Task: estimate the HSE06 + transition-state theory with a kT/h prefactor result for an unsaturated Si bond with three Si back-bonds near the SiO$_2$/Si$_{0.75}$Ge$_{0.25}$(001) interface, Si$_{0.75}$Ge$_{0.25}$ being strained to Si (0.8 Å into the Si0.75Ge0.25 from interface 2, total charge 0, reaction: Si• + HF → Si-F + H) (remark: one path at one site in one model; the released atom ends up bonded, not free; not checked against measurements).
Answer: log10 of the zero-point-corrected forward rate per second (at 125 °C) 1.4 and log10 of the zero-point-corrected forward rate per second (at 400 °C) 6.3